DFT results

Calculations on Pb7STe6 [No. 12] with PBEsol yield an energy of formation of -0.38 eV per atom.
With MS-B86bl, we obtain for Ga2CuMn [No. 123] (remark: doubtful: it includes the strain energy of another functional's geometry) an energy of formation of -0.14 eV per atom.
Calculations on Ti4GeN2 [No. 63] with PBEsol yield an energy of formation of -1.45 eV per atom.
With MACE-MPA-0 (machine-learned potential), we obtain for AlZnIr2 [No. 221] an energy of formation of -0.59 eV per atom.
Calculations on Pd2BiTe3 [P-3m1] with TPSS (remark: doubtful: it includes the strain energy of another functional's geometry) yield an energy of formation of -0.29 eV per atom.
With r2SCAN, we obtain for PbCdLi2O4 [No. 74] (Imma ordering, 46% unlike pairs) an energy of formation of -1.49 eV per atom.
Calculations on Zr3Ta4C7 [R3m] with r2SCAN yield an energy of formation of -0.90 eV per atom.
With vdW-DF-cx, we obtain for Mn5Pd [P-62m] (remark: doubtful: it includes the strain energy of another functional's geometry) an energy of formation of 0.05 eV per atom.
Calculations on TaWCSi [R3m] with MACE-MPA-0 (machine-learned potential) yield an energy of formation of -0.17 eV per atom.
Calculations on Li5NBr2 [No. 71] with HSE06 yield an energy of formation of -1.09 eV per atom.
Calculations on RuVTi2N4 [No. 187] with LDA (remark: doubtful: it includes the strain energy of another functional's geometry) yield an energy of formation of -1.22 eV per atom.
Calculations on Al6GaP4As3 [No. 160] with PBEsol yield an energy of formation of -0.48 eV per atom.
With PBEsol, we obtain for CoCaSb2 [No. 129] an energy of formation of -0.49 eV per atom.
Calculations on Hf3ZrS2Se6 [P3m1] with rev-vdW-DF2 yield an energy of formation of -1.44 eV per atom.
Calculations on Ag2Mn3Ir [No. 6] with PET-OMat-S (machine-learned potential) (remark: doubtful) yield an energy of formation of 0.23 eV per atom.
Calculations on Cu2Si3 [P-3m1] with AM05 yield an energy of formation of 0.18 eV per atom.
Calculations on PbCs2F2I4 [No. 139] with SevenNet-l3i5 (machine-learned potential) (remark: doubtful: it relaxed to a cell whose proportions differ from the given one's by over 8%) yield an energy of formation of -1.44 eV per atom.
Calculations on Ga2CuIr2FeTi2 [No. 115] with r2SCAN yield an energy of formation of -0.59 eV per atom.
Calculations on V5Sb4 [No. 87] with MACE-MPA-0 (machine-learned potential) yield an energy of formation of -0.12 eV per atom.
Calculations on SnAg8 [No. 139] with BLYP (remark: doubtful: it includes the strain energy of another functional's geometry) yield an energy of formation of 0.10 eV per atom.
Calculations on SnIrHf [No. 189] with RPA@r2SCAN yield an energy of formation of -0.75 eV per atom.
Calculations on Al2NbV3N2 [No. 156] with LDA (remark: doubtful: it includes the strain energy of another functional's geometry) yield an energy of formation of -0.97 eV per atom.
Calculations on Bi2CN2O2 [No. 194] with HSE06 (remark: doubtful: it includes the strain energy of another functional's geometry) yield an energy of formation of -0.42 eV per atom.
Calculations on ordered TiSi0.5Ge0.5 [No. 47] with PET-OMat-S (machine-learned potential) yield an energy of formation of -0.49 eV per atom.